crystal; symmetry; system; method; remark; result
cubic indium germanate; -; -; PBE+D3(BJ); -; hole effective mass (harmonic mean over directions) 1.766 mₑ
monoclinic S6 Sn2 Zr1; C2/m, No. 12; -2.25% biaxial strain in the (001) plane, other dimensions held; DFT-PBEsol; -; hole effective mass (harmonic mean over directions) 0.625 mₑ
GaAl2As2P; Cm; -; AM05; -; hole effective mass (harmonic mean over directions) 0.216 mₑ
monoclinic bismuth titanate; C2/m, No. 12; +1.6% biaxial strain in the (001) plane, other dimensions held; DFT (LDA); -; hole effective mass (harmonic mean over directions) 1.721 mₑ
tetragonal PbTiO3; P4mm; +0.8% uniaxial strain along [110]; DFT-PBEsol; -; "hole effective mass (harmonic mean over directions) 0.470 mₑ; elastic strain energy 0.473 meV atom⁻¹; uniaxial normal stress (compression negative) 1.353 GPa"
Ruddlesden–Popper Ca₃Mn₂O₇; Cmc2₁, No. 36; +3% uniaxial strain along [001], other dimensions held; DFT-PBEsol; doubtful; hole effective mass (harmonic mean over directions) 4.737 mₑ
monoclinic Ge1 In2 O7 Si1; Cm, No. 8; -0.8% uniaxial strain along [001]; DFT-PBE; doubtful; hole effective mass (harmonic mean over directions) 2.352 mₑ
YTaBr7Cl; P1; +1.2% biaxial strain in the (100) plane; DFT (LDA); -; "hole effective mass (harmonic mean over directions) 1.016 mₑ; elastic strain energy 0.952 meV atom⁻¹; ⟨σ∥⟩ (tension positive) 0.434 GPa"
tetragonal ordered Sn₀.₅Si₀.₅O₂; P4̄2₁m, No. 113; on the lattice of SnGeO4; GLLB-SC; -; hole effective mass (harmonic mean over directions) 2.643 mₑ
GaAl3B2As6; Cm; -1.5% biaxial strain in the (001) plane; revPBE; -; hole effective mass (harmonic mean over directions) 0.230 mₑ
monoclinic Mg1 O4 Sn1 Zn2; Cm, No. 8; +4.5% uniaxial strain along [001]; DFT (LDA); doubtful; hole effective mass (harmonic mean over directions) 1.279 mₑ
GeSi3O8; C2/m; +0.5% biaxial strain in the (100) plane; revPBE+D3(BJ); -; hole effective mass (harmonic mean over directions) 1.253 mₑ
trigonal As2 In3 P1; P3m1, No. 156; -; mBJ; -; hole effective mass (harmonic mean over directions) 0.152 mₑ
O3-nickel dioxide; -; +2.4% biaxial strain in the (0001) plane, other dimensions held; PBE+D3(BJ); -; "hole effective mass (harmonic mean over directions) 3.863 mₑ; elastic strain energy 13.04 meV atom⁻¹; ⟨σ∥⟩ (tension positive) 8.010 GPa"
tetragonal Hf2 O8 Ta1 Y1; I4̄, No. 82; -; SCAN; -; hole effective mass (harmonic mean over directions) 1.871 mₑ
tetragonal Ba1 O6 Pb1 Zr2; I4̄2m, No. 121; -; DFT-PBEsol; doubtful; hole effective mass (harmonic mean over directions) 1.270 mₑ